Nb₄TaTi (C2/m) | DFT-r2SCAN | intraband plasma frequency: 6.28 eV | Fermi-surface rms average of vF: 4.14 ×10⁵ m/s | ρ·λ: 5.55 ×10⁻¹⁶ Ω m² | ħω_p,min: 5.19 eV | highest plasma frequency ωp in any direction: 6.88 eV | resistivity scaling figure of merit ρλ for the best axis: 4.61 ×10⁻¹⁶ Ω m²